When an In atom (bonded to 6 O; 3.87 Å from the defect) at an O vacancy (charge +2; the missing O was bonded to 3 Ga; nearest metals Ga at 1.4 Å, Ga at 2.2 Å, Ga at 2.4 Å, Ga at 3.4 Å and Ga at 3.5 Å) in non-crystalline In-Ga oxide of metal composition In:Ga = 1:5 is calculated with HSE06 on r2SCAN geometries (remark: such values missed their lab check, which had only other elements; a learned potential made the glass; the structure isn't a minimum in HSE06; includes a lasting rearrangement of the glass), the ¹¹⁵In nuclear quadrupole coupling constant (C_Q) is 195 MHz. We ran GGA-PBEsol on an ordered alloy with Ca on 1 of 16 Mo sites in Mo (space group Im-3m) (neutral Mo15Ca cell of symmetry Pm-3m) and found that its lattice constant a_avg expressed for the parent unit cell is 3.151 Å.